Relaxed structures from a DFT study of interstitial H at the As core of the Lomer edge dislocation in GaAs (F-43m)

They can include metastable forms and reference structures, such as a clean host or a free molecule. Learned potentials proposed many of the starting structures, and made any amorphous part.

The defect in the dipole's cell (As280Ga280H, charge +1), relaxed in r2SCAN:
561
Lattice="19.9079 -20.1493 -2.0116 19.9108 20.1493 1.9971 0 0 16.0337" pbc="T T T"
Ga 37.348 -0.682 -0.054
Ga 19.954 -17.999 -0.007
As 22.046 -16.566 -0.008
As 18.074 -16.513 -0.008
Ga 20.436 -12.251 -0.008
Ga 24.427 -12.286 -0.01
Ga 16.544 -12.141 -0.006
Ga 12.631 -11.978 -0.005
As 26.506 -10.886 -0.011
As 18.53 -10.755 -0.007
As 22.449 -10.815 -0.009
As 10.616 -10.675 -0.004
As 14.637 -10.679 -0.006
Ga 8.639 -6.677 -0.003
Ga 12.598 -6.675 -0.005
Ga 16.495 -6.566 -0.006
Ga 20.36 -6.479 -0.009
Ga 24.363 -6.475 -0.012
Ga 28.446 -6.387 -0.014
Ga 32.557 -6.382 0.007
As 10.617 -5.361 -0.004
As 6.734 -5.225 -0.004
As 14.503 -5.224 -0.005
As 18.35 -5.038 -0.007
As 22.308 -5.029 -0.009
As 26.339 -4.979 -0.012
As 34.718 -4.996 -0.049
As 30.498 -4.845 -0.008
Ga 9.402 -1.237 -0.005
Ga 11.835 -1.238 -0.004
Ga 5.564 -0.822 -0.003
Ga 15.675 -0.822 -0.007
Ga 1.558 -0.74 -0.008
Ga 19.683 -0.743 -0.008
Ga 23.712 -0.698 -0.013
Ga 27.79 -0.608 -0.029
As 19.569 -19.402 2
Ga 18.29 -15.095 1.998
Ga 22.257 -15.142 1.996
As 20.327 -13.675 1.996
As 24.345 -13.739 1.995
As 16.476 -13.519 1.998
Ga 18.526 -9.362 1.998
Ga 22.447 -9.37 1.995
Ga 26.489 -9.399 1.994
Ga 30.51 -9.409 1.993
Ga 10.618 -9.333 2
Ga 14.625 -9.333 1.998
As 8.609 -8.018 2.001
As 12.624 -8.017 1.999
As 16.576 -7.934 1.998
As 20.466 -7.901 1.996
As 24.455 -7.932 1.994
As 28.501 -7.878 1.993
Ga 10.619 -4.029 2
Ga 6.856 -3.867 2.001
Ga 14.385 -3.865 1.999
Ga 35.27 -3.766 1.992
Ga 18.151 -3.627 1.997
Ga 22.106 -3.6 1.995
Ga 26.157 -3.532 1.994
Ga 30.306 -3.362 1.993
H 33.392 -3.051 1.993
As 8.797 -2.51 2
As 12.441 -2.512 2
As 5.136 -2.212 2.003
As 16.106 -2.213 1.998
As 20.035 -2.147 1.997
As 24.027 -2.116 1.995
As 37.089 -2.086 1.99
As 28.124 -2.006 1.994
As 32.486 -1.803 1.992
Ga 8.186 1.911 2.002
Ga 13.049 1.91 1.998
Ga 4.058 2.099 2.004
Ga 17.176 2.098 1.997
Ga 21.186 2.146 1.996
Ga 25.123 2.208 1.996
Ga 35.925 2.211 1.99
Ga 28.788 2.681 1.994
Ga 32.257 2.693 1.992
As 10.616 3.108 2
As 6.242 3.468 2.002
As 14.991 3.468 1.998
As 19.094 3.584 1.997
As 23.063 3.636 1.996
As 26.767 3.931 1.994
As 34.283 3.934 1.992
As 30.519 4.28 1.993
Ga 8.595 7.717 2
Ga 12.631 7.717 2
Ga 16.713 7.863 1.998
Ga 20.708 7.895 1.996
Ga 24.6 8.005 1.995
Ga 28.512 8.171 1.994
As 10.614 9.243 1.999
As 14.631 9.265 1.998
As 18.693 9.332 1.997
As 22.614 9.392 1.995
As 26.505 9.469 1.995
Ga 16.807 13.649 1.985
Ga 24.655 13.581 1.994
Ga 20.796 13.664 1.995
As 18.847 15.118 1.994
As 22.8 15.11 1.995
Ga 19.957 -17.998 4.007
As 22.048 -16.565 4.001
As 18.074 -16.514 4.001
Ga 20.436 -12.251 4.001
Ga 24.427 -12.285 3.999
Ga 16.544 -12.141 4.003
Ga 12.631 -11.979 4.004
As 26.506 -10.886 3.999
As 18.53 -10.755 4.002
As 22.449 -10.815 3.999
As 10.616 -10.675 4.004
As 14.637 -10.679 4.003
Ga 8.639 -6.677 4.006
Ga 12.599 -6.675 4.003
Ga 16.495 -6.566 4.003
Ga 20.36 -6.479 4.001
Ga 24.363 -6.475 4
Ga 28.446 -6.387 4
Ga 32.557 -6.382 3.977
As 10.617 -5.361 4.005
As 6.734 -5.225 4.006
As 14.503 -5.224 4.003
As 18.35 -5.038 4.001
As 22.309 -5.029 4
As 26.339 -4.979 3.999
As 34.718 -4.997 4.032
As 30.498 -4.845 3.993
Ga 9.402 -1.238 4.005
Ga 11.835 -1.238 4.005
Ga 5.564 -0.822 4.009
Ga 15.675 -0.822 4.002
Ga 1.558 -0.74 4.015
Ga 19.683 -0.743 4.002
Ga 23.712 -0.698 4.003
Ga 37.348 -0.683 4.035
Ga 27.789 -0.608 4.016
As 7.755 0.531 4.007
As 13.481 0.531 4.003
As 3.687 0.696 4.009
As 17.55 0.696 4.001
As 21.577 0.746 4.001
As 25.607 0.82 4.003
As 35.439 0.813 3.994
As 29.274 1.343 4
As 31.762 1.369 4.006
Ga 10.614 4.633 4.005
Ga 6.401 4.91 4.006
Ga 14.83 4.909 4.003
Ga 18.884 5.007 4.002
Ga 22.851 5.052 4.001
Ga 26.679 5.305 3.999
Ga 34.373 5.309 3.997
Ga 30.525 5.58 3.999
As 8.58 6.214 4.005
As 12.65 6.214 4.004
As 16.794 6.412 4.003
As 20.814 6.474 4.001
As 24.665 6.628 3.999
As 28.514 6.837 3.998
As 32.535 6.836 3.996
Ga 14.649 10.747 4.003
Ga 18.702 10.772 4.002
Ga 22.622 10.784 4
Ga 26.52 10.814 3.999
As 16.689 12.212 4.003
As 20.681 12.245 4.001
As 24.569 12.215 3.999
As 12.627 12.264 4.004
Ga 19.09 16.537 4.002
Ga 23.01 16.517 4.001
As 21.132 18.007 4.001
Ga 33.229 -0.579 4.066
As 19.565 -19.403 6.008
Ga 18.291 -15.094 6.006
Ga 22.259 -15.14 6.005
As 20.328 -13.674 6.005
As 24.346 -13.738 6.004
As 16.477 -13.519 6.007
Ga 18.527 -9.362 6.006
Ga 22.447 -9.37 6.004
Ga 26.491 -9.398 6.003
Ga 30.519 -9.399 5.999
Ga 10.618 -9.333 6.009
Ga 14.626 -9.333 6.007
As 8.609 -8.018 6.01
As 12.624 -8.017 6.008
As 16.576 -7.934 6.007
As 20.466 -7.901 6.005
As 24.456 -7.933 6.004
As 28.503 -7.877 6.005
Ga 10.618 -4.029 6.009
Ga 6.852 -3.865 6.01
Ga 14.387 -3.864 6.008
Ga 18.156 -3.626 6.005
Ga 22.12 -3.598 6.004
Ga 26.203 -3.523 6.004
Ga 34.858 -3.496 6.02
Ga 30.495 -3.36 6.005
As 8.795 -2.51 6.009
As 12.441 -2.512 6.009
As 5.129 -2.214 6.012
As 16.109 -2.213 6.006
As 20.043 -2.148 6.005
As 24.048 -2.118 6.005
As 37.016 -2.118 6.014
As 28.206 -2.023 6.006
As 32.829 -2.035 6.013
Ga 8.186 1.911 6.011
Ga 13.049 1.91 6.007
Ga 4.059 2.1 6.014
Ga 17.176 2.098 6.006
Ga 21.186 2.146 6.006
Ga 25.122 2.209 6.009
Ga 35.925 2.209 6.006
Ga 28.788 2.682 6.006
Ga 32.255 2.698 6.015
As 10.616 3.108 6.009
As 6.243 3.468 6.011
As 14.991 3.469 6.007
As 19.094 3.584 6.006
As 23.063 3.637 6.006
As 26.766 3.931 6.004
As 34.284 3.934 6.001
As 30.517 4.284 6.005
Ga 8.595 7.717 6.01
Ga 12.631 7.717 6.008
Ga 16.713 7.863 6.007
Ga 20.708 7.895 6.006
Ga 24.6 8.005 6.004
Ga 28.512 8.17 6.003
As 10.614 9.243 6.01
As 14.631 9.265 6.008
As 18.693 9.332 6.008
As 22.614 9.392 6.004
As 26.505 9.469 6.003
Ga 16.807 13.649 6.021
Ga 24.655 13.581 6.004
Ga 20.796 13.664 6.008
As 18.847 15.118 6.01
As 22.799 15.11 6.006
Ga 19.958 -17.998 8.01
As 22.049 -16.565 8.009
As 18.077 -16.512 8.009
Ga 20.437 -12.251 8.009
Ga 24.428 -12.284 8.008
Ga 16.544 -12.141 8.011
Ga 12.632 -11.978 8.012
As 26.508 -10.885 8.007
As 18.53 -10.755 8.011
As 22.45 -10.815 8.008
As 10.616 -10.675 8.013
As 14.638 -10.679 8.011
Ga 8.637 -6.676 8.014
Ga 12.598 -6.675 8.012
Ga 16.496 -6.566 8.011
Ga 20.362 -6.478 8.009
Ga 24.369 -6.472 8.007
Ga 28.458 -6.378 8.007
Ga 32.579 -6.37 8.005
As 10.617 -5.361 8.013
As 6.732 -5.225 8.014
As 14.503 -5.225 8.012
As 18.352 -5.038 8.01
As 22.312 -5.029 8.009
As 26.348 -4.976 8.007
As 34.699 -4.974 8.005
As 30.518 -4.852 8.007
Ga 9.402 -1.238 8.013
Ga 11.835 -1.238 8.013
Ga 5.562 -0.822 8.016
Ga 15.676 -0.822 8.011
Ga 1.553 -0.74 8.019
Ga 19.686 -0.743 8.01
Ga 23.719 -0.698 8.009
Ga 37.339 -0.688 8.015
Ga 27.809 -0.617 8.011
Ga 33.241 -0.614 8.011
As 7.754 0.531 8.015
As 13.481 0.531 8.011
As 3.685 0.695 8.017
As 17.552 0.695 8.01
As 21.581 0.745 8.009
As 25.616 0.816 8.009
As 35.436 0.817 8.006
As 29.28 1.341 8.007
As 31.768 1.342 8.006
Ga 10.615 4.634 8.013
Ga 6.402 4.911 8.015
Ga 14.83 4.91 8.011
Ga 18.883 5.007 8.01
Ga 22.85 5.052 8.01
Ga 26.679 5.305 8.008
Ga 34.374 5.308 8.006
Ga 30.523 5.582 8.01
As 8.581 6.215 8.014
As 12.65 6.215 8.013
As 16.794 6.413 8.012
As 20.813 6.475 8.01
As 24.665 6.628 8.008
As 28.514 6.838 8.008
As 32.536 6.836 8.005
Ga 14.64 10.756 8.009
Ga 18.702 10.773 8.014
Ga 22.621 10.784 8.009
Ga 26.52 10.815 8.007
As 16.688 12.209 8.025
As 20.68 12.245 8.012
As 24.569 12.215 8.008
As 12.629 12.287 8.008
Ga 19.037 16.55 8.017
Ga 22.996 16.522 8.011
As 21.108 18.001 8.012
As 19.565 -19.403 10.011
Ga 18.291 -15.094 10.013
Ga 22.259 -15.14 10.012
As 20.328 -13.675 10.013
As 24.346 -13.738 10.012
As 16.477 -13.519 10.015
Ga 18.527 -9.361 10.014
Ga 22.449 -9.369 10.012
Ga 26.494 -9.395 10.011
Ga 30.522 -9.398 10.01
Ga 10.617 -9.332 10.017
Ga 14.626 -9.333 10.015
As 8.609 -8.018 10.018
As 12.624 -8.016 10.016
As 16.577 -7.934 10.015
As 20.467 -7.901 10.013
As 24.458 -7.931 10.011
As 28.507 -7.875 10.01
Ga 10.618 -4.029 10.017
Ga 6.851 -3.865 10.018
Ga 14.387 -3.864 10.016
Ga 18.157 -3.626 10.014
Ga 22.123 -3.598 10.012
Ga 26.21 -3.52 10.011
Ga 34.836 -3.513 10.009
Ga 30.514 -3.354 10.01
As 8.794 -2.511 10.017
As 12.441 -2.512 10.017
As 5.128 -2.214 10.02
As 16.109 -2.213 10.014
As 20.045 -2.149 10.014
As 24.052 -2.118 10.012
As 37.002 -2.118 10.007
As 28.214 -2.024 10.011
As 32.829 -2.023 10.009
Ga 8.187 1.911 10.019
Ga 13.05 1.91 10.015
Ga 4.06 2.1 10.021
Ga 17.177 2.098 10.014
Ga 21.188 2.146 10.013
Ga 25.125 2.206 10.013
Ga 35.928 2.212 10.007
Ga 28.791 2.681 10.01
Ga 32.259 2.681 10.009
As 10.617 3.109 10.017
As 6.243 3.469 10.019
As 14.991 3.469 10.016
As 19.094 3.584 10.014
As 23.065 3.635 10.013
As 26.768 3.93 10.011
As 34.281 3.931 10.009
As 30.525 4.276 10.01
Ga 8.598 7.721 10.017
Ga 12.632 7.72 10.016
Ga 16.71 7.867 10.015
Ga 20.707 7.896 10.015
Ga 24.6 8.005 10.012
Ga 28.511 8.174 10.011
As 10.617 9.248 10.017
As 14.629 9.27 10.016
As 18.692 9.333 10.018
As 22.613 9.393 10.013
As 26.503 9.471 10.012
Ga 24.652 13.583 10.012
Ga 16.775 13.683 10.02
Ga 20.786 13.67 10.016
As 18.835 15.12 10.017
As 22.794 15.111 10.014
Ga 19.957 -17.998 12.012
As 22.048 -16.565 12.016
As 18.075 -16.514 12.018
Ga 20.437 -12.251 12.017
Ga 24.428 -12.285 12.016
Ga 16.544 -12.141 12.018
Ga 12.631 -11.979 12.02
As 26.507 -10.885 12.014
As 18.53 -10.756 12.018
As 22.45 -10.815 12.016
As 10.616 -10.675 12.021
As 14.637 -10.679 12.019
Ga 8.637 -6.676 12.022
Ga 12.598 -6.675 12.02
Ga 16.496 -6.565 12.019
Ga 20.362 -6.478 12.017
Ga 24.369 -6.472 12.015
Ga 28.458 -6.378 12.013
Ga 32.579 -6.37 12.014
As 10.617 -5.361 12.021
As 6.732 -5.225 12.022
As 14.503 -5.224 12.02
As 18.352 -5.038 12.018
As 22.312 -5.029 12.016
As 26.348 -4.976 12.014
As 34.699 -4.974 12.012
As 30.518 -4.852 12.012
Ga 9.402 -1.238 12.021
Ga 11.835 -1.238 12.021
Ga 5.562 -0.822 12.023
Ga 15.676 -0.822 12.018
Ga 1.553 -0.74 12.022
Ga 19.686 -0.743 12.017
Ga 23.719 -0.698 12.015
Ga 37.339 -0.688 12
Ga 27.809 -0.617 12.011
Ga 33.241 -0.614 12.006
As 7.754 0.531 12.023
As 13.481 0.531 12.019
As 3.685 0.695 12.024
As 17.552 0.695 12.018
As 21.581 0.745 12.017
As 25.616 0.816 12.016
As 35.436 0.817 12.008
As 29.28 1.341 12.014
As 31.768 1.342 12.013
Ga 10.616 4.635 12.021
Ga 6.403 4.912 12.023
Ga 14.829 4.911 12.019
Ga 18.882 5.008 12.018
Ga 22.85 5.052 12.016
Ga 26.679 5.305 12.014
Ga 34.374 5.308 12.011
Ga 30.523 5.582 12.01
As 8.582 6.217 12.022
As 12.65 6.217 12.021
As 16.792 6.415 12.019
As 20.813 6.474 12.018
As 24.665 6.628 12.016
As 28.514 6.838 12.013
As 32.536 6.836 12.013
Ga 14.642 10.759 12.02
Ga 18.694 10.781 12.019
Ga 22.619 10.786 12.017
Ga 26.519 10.815 12.016
As 16.682 12.22 12.02
As 20.678 12.247 12.018
As 24.567 12.215 12.016
As 12.63 12.281 12.021
Ga 22.992 16.523 12.018
Ga 19.026 16.556 12.019
As 21.104 18.001 12.018
As 19.569 -19.401 14.019
Ga 18.291 -15.095 14.021
Ga 22.257 -15.141 14.021
As 20.327 -13.675 14.021
As 24.345 -13.738 14.02
As 16.476 -13.519 14.023
Ga 18.527 -9.362 14.022
Ga 22.447 -9.37 14.02
Ga 26.491 -9.398 14.018
Ga 30.519 -9.399 14.02
Ga 10.617 -9.333 14.025
Ga 14.625 -9.333 14.023
As 8.609 -8.018 14.026
As 12.624 -8.017 14.024
As 16.576 -7.934 14.023
As 20.466 -7.901 14.021
As 24.456 -7.933 14.018
As 28.503 -7.877 14.016
Ga 10.618 -4.029 14.025
Ga 6.852 -3.865 14.026
Ga 14.387 -3.864 14.024
Ga 18.156 -3.626 14.022
Ga 22.12 -3.598 14.02
Ga 26.203 -3.523 14.018
Ga 34.858 -3.496 13.997
Ga 30.495 -3.36 14.014
As 8.795 -2.51 14.025
As 12.441 -2.512 14.025
As 5.129 -2.214 14.027
As 16.109 -2.213 14.023
As 20.043 -2.148 14.022
As 24.048 -2.118 14.019
As 37.016 -2.118 14.001
As 28.206 -2.023 14.015
As 32.829 -2.035 14.004
Ga 8.187 1.911 14.026
Ga 13.049 1.91 14.023
Ga 4.06 2.1 14.027
Ga 17.176 2.098 14.021
Ga 21.186 2.146 14.02
Ga 25.122 2.209 14.016
Ga 35.925 2.209 14.008
Ga 28.788 2.682 14.015
Ga 32.255 2.698 14.003
As 10.616 3.109 14.025
As 6.243 3.469 14.026
As 14.99 3.469 14.023
As 19.093 3.585 14.022
As 23.063 3.636 14.021
As 26.766 3.931 14.018
As 34.284 3.934 14.017
As 30.517 4.284 14.014
Ga 8.598 7.72 14.027
Ga 12.632 7.72 14.025
Ga 16.71 7.867 14.024
Ga 20.707 7.896 14.021
Ga 24.6 8.005 14.02
Ga 28.512 8.17 14.019
As 10.616 9.248 14.026
As 14.629 9.27 14.025
As 18.692 9.333 14.02
As 22.613 9.392 14.02
As 26.505 9.469 14.02
Ga 24.652 13.583 14.02
Ga 16.775 13.683 14.02
Ga 20.786 13.67 14.021
As 18.835 15.12 14.02
As 22.794 15.111 14.021
Ga 33.228 -0.58 15.952
As 7.755 0.531 16.031
As 13.481 0.531 16.028
As 3.687 0.696 16.032
As 17.55 0.696 16.026
As 21.577 0.746 16.025
As 25.607 0.82 16.022
As 35.439 0.813 16.02
As 29.274 1.343 16.021
As 31.762 1.369 16.013
Ga 10.615 4.633 16.029
Ga 6.402 4.91 16.031
Ga 14.83 4.91 16.028
Ga 18.883 5.007 16.026
Ga 22.85 5.052 16.025
Ga 26.679 5.305 16.023
Ga 34.373 5.309 16.02
Ga 30.524 5.58 16.021
As 8.58 6.215 16.03
As 12.65 6.215 16.029
As 16.794 6.412 16.027
As 20.813 6.474 16.026
As 24.665 6.628 16.024
As 28.514 6.837 16.023
As 32.535 6.836 16.021
Ga 14.64 10.756 16.031
Ga 18.702 10.772 16.025
Ga 22.621 10.784 16.024
Ga 26.52 10.814 16.024
As 16.688 12.209 16.015
As 20.68 12.245 16.024
As 24.569 12.214 16.024
As 12.629 12.287 16.033
Ga 19.037 16.549 16.021
Ga 22.996 16.522 16.024
As 21.108 18.002 16.023
